Calculated properties

* Ga on As's site near the interface of pseudomorphic In0.5Ga0.5As on InP(001), 6.7 Å into the In0.5Ga0.5As from interface 1, at a site bonded to 2 Ga + 2 In: HSE06 (remark: one site in one model; this method missed its lab check) one third of the trace of the 69Ga hyperfine tensor A, atom with the most spin, charge state -1 -6.2 MHz
* near-interface N vacancy complexed with 2 H atoms for Si$_{3}$N$_{4}$ on the polar faces of Al$_{0.25}$Ga$_{0.75}$N, 1.2 Å into amorphous Si$_{3}$N$_{4}$ from interface 1 (metal-polar Al$_{0.25}$Ga$_{0.75}$N(0001)/Si$_{3}$N$_{4}$): HSE06 (remark: one site in one model; this method missed its lab check) one third of the trace of the 69Ga hyperfine tensor A, atom with the most spin, charge state 0 3509.0 MHz